DFT results

Calculations on the antipolar Pbca phase of HfO2 with Ba and W substituted on 3.12% and 3.12% of the cation sites, respectively (σ = 0, single SQS configuration, Hf30BaWO64) with LDA (remark: not checked against measurements) yield a ΔE relative to the polar Pca2_1 phase of -23.3 meV per formula unit.
With PBEsol, we obtain for monoclinic (P21/c) HfO2 with N on 3.12% of the anion sites and H on 3.12% of the anion sites (no applied stress or strain, modeled with a Hf32O60N2H2 cell) (remark: not checked against measurements) a ΔE relative to the polar Pca2_1 phase of -75.7 meV per formula unit.
With LDA, we obtain for antipolar orthorhombic Pbca Hf0.5Zr0.5O2 with a europium cation fraction of 6.25% and a compensating oxygen-vacancy concentration of 1.56% of O sites (σ = 0, single SQS configuration, Hf15Zr15Eu2O63) (remark: not checked against measurements) a ΔE relative to the polar Pca2_1 phase of -11.3 meV per formula unit.
With HSE06 on r2SCAN+rVV10 geometries, we obtain for scandium- and fluorine-doped Hf0.5Zr0.5O2 in the nonpolar Pbcn o-phase (3.12% of cation sites and 1.56% of anion sites, respectively) (σ = 0, single SQS configuration, Zr16Hf15ScO63F) (remark: not checked against measurements) a ΔE relative to the polar Pca2_1 phase of 23.5 meV per formula unit.
With HSE06 on r2SCAN+rVV10 geometries, we obtain for the tetragonal polymorph of HfO2 (P42/nmc) with 6.25% of its cation sites taken by Ba and 6.25% by W (σ = 0, single SQS configuration, Hf28Ba2W2O64) (remark: the same calculation in r2SCAN+rVV10 missed its lab check; the tetragonal cell is distorted, and is tetragonal only on average) a ΔE relative to the polar Pca2_1 phase of -12.0 meV per formula unit.
With r2SCAN, we obtain for the tetragonal polymorph of Hf0.5Zr0.5O2 (P42/nmc) with 3.12% of its cation sites taken by Al and 3.12% by P (σ = 0, single SQS configuration, Hf15Zr15AlPO64) (remark: the same calculation in r2SCAN+rVV10 missed its lab check; the tetragonal cell is distorted, and is tetragonal only on average) a ΔE relative to the polar Pca2_1 phase of -24.4 meV per formula unit.
With HSE06 on r2SCAN+rVV10 geometries, we obtain for Hf0.75Zr0.25O2 (Pbcn, SG 60) with silicon at 3.12% of cation sites (σ = 0, single SQS configuration, Hf23Zr8SiO64) (remark: not checked against measurements) a ΔE relative to the polar Pca2_1 phase of -4.7 meV per formula unit.
With r2SCAN+rVV10, we obtain for monoclinic P21/c HfO2 co-doped with Ba (6.25%) and Nb (12.5%) on the cation sublattice (σ = 0, single SQS configuration, Hf26Nb4Ba2O64) (remark: not checked against measurements) a ΔE relative to the polar Pca2_1 phase of -50.7 meV per formula unit.